[r²SCAN on r²SCAN+rVV10 geometries] am-HfO2 with a surface F concentration of 6.7 at./nm², Mo atom (in ClMoO2; bonded to 2 O and Cl, and to O of the surface) of reacted MoO2Cl2 (split into ClMoO2 (on Hf and O) and Cl (on Hf)), coverage 0.84 per nm² (remark: one small patch, and a learned potential made the glass; the surface is metastable, as it has a lower form; other products may be lower): Bader effective charge of molybdenum in the ground state = 2.58 e
[transition-state theory on PBEsol] a single Cu adatom on bare α-quartz SiO2(0001), closed by siloxane bridges (remark: the same calculation in r2SCAN+rVV10 missed its lab check on barriers; the search for paths was incomplete; the prefactor is assumed, and may be tenfold off; only a scale, as the barrier is under 3 kT): rate constant k_hop(25 °C) per path, easiest direction = 5.8e+11 s⁻¹, rate constant k_hop(100 °C) per path, easiest direction = 1.2e+12 s⁻¹, rate constant k_hop(250 °C) per path, easiest direction = 2.8e+12 s⁻¹, rate constant k_hop(400 °C) per path, easiest direction = 4.9e+12 s⁻¹
[r²SCAN] cubic Cu (space group Fm-3m, no. 225), free-standing 1.79 nm thick (100) film, 10 atomic layers, 300 K, current along [001] (remark: not checked against measurements): conductance per unit width in the ballistic limit (Fermi energy shifted by -0.2 eV) = 23.3 G₀/nm, conductance per unit width in the ballistic limit (Fermi energy shifted by -0.1 eV) = 24.0 G₀/nm, conductance per unit width in the ballistic limit (Fermi energy shifted by +0.1 eV) = 25.4 G₀/nm, conductance per unit width in the ballistic limit (Fermi energy shifted by +0.2 eV) = 25.6 G₀/nm
[LAK on r²SCAN geometries] amorphous indium gallium zinc oxide with an atomic ratio of In:Ga:Zn = 1:3:6, In atom (bonded to 5 O; to 6 O without the defect; 2.58 Å from the defect) at interstitial H (charge +1; as a hydroxyl; nearest metals Ga at 2.3 Å, Zn at 2.5 Å, In at 2.6 Å, In at 2.9 Å and Ga at 2.9 Å) (remark: such values missed their lab check, which had only other elements; a learned potential made the glass): ¹¹⁵In NMR quadrupolar coupling parameter C_Q = 199 MHz
[r²SCAN+rVV10] tetragonal (P42/nmc) ZrO2 with Ti on 6.25% of the cation sites, clamped to the polar phase's (111) plane at +2% biaxial strain, in its own lowest orientation, one quasi-random Zr30Ti2O64 cell (remark: not checked against measurements; the tetragonal cell is distorted, and is tetragonal only on average): mean electronic dielectric constant = 5.11
[r²SCAN-D4//PBE0-D3(BJ)] the gas-phase reaction Ti(CF3)Cl3 → TiCl3 + CF3: BDE_298 = 203.0 kJ mol⁻¹
[PBEsol on r²SCAN+rVV10 geometries] (0001)-oriented wurtzite Al0.67Sc0.33N between shorted (111)-oriented aluminum electrodes, 12 cation planes thick, ordered alloy with zigzag chains of the rarer cation, fcc Al strained to fit the film, abrupt single-domain model (remark: not checked against measurements; an electrode reconstructed): normal component of the electric field within the film (negative if directed against the polarisation) = 0.6 MV/cm
[ωB97M-V//ωB97X-D3(BJ)] gaseous Rh(OH)2, name: dihydroxorhodium: Rh 4d contribution to the orbital from which the electron is removed in vertical ionisation = 52 %, Rh 5s contribution to the orbital from which the electron is removed in vertical ionisation = 26 %, O 2p contribution to the orbital from which the electron is removed in vertical ionisation = 19 %, rms radius of the hole orbital for vertical ionization = 1.4 Å